NaCl-type barium polonide by r2SCAN+rVV10 => crystal density 6.30 g/cm^3, formation energy ΔE_cp relative to the most competing phases -278 meV/atom, cohesion energy 4.20 eV atom⁻¹ [experiment: density = 6.3 g/cm³ (halite type)]
cubic ScZr3BN3 (Pm-3m) by r²SCAN => crystal density 6.17 g/cm^3, formation energy ΔE_cp relative to the most competing phases 26 meV/atom, cohesion energy 6.94 eV atom⁻¹, DOS at the Fermi level 0.16 per eV per atom
monoclinic hafnium tantalum telluride (HfTa2Te6) (C2/m) by vdW-DF-cx => crystal density 9.01 g/cm^3, formation energy ΔE_cp relative to the most competing phases 42 meV/atom, DOS at the Fermi level 0.61 per eV per atom
rock-salt lanthanum antimonide (Fm-3m) by r²SCAN => crystal density 6.12 g/cm^3, cohesion energy 4.77 eV atom⁻¹, DOS at the Fermi level 0.059 per eV per atom [experiment: cohesive energy = 913 kJ/mol (heats of formation)]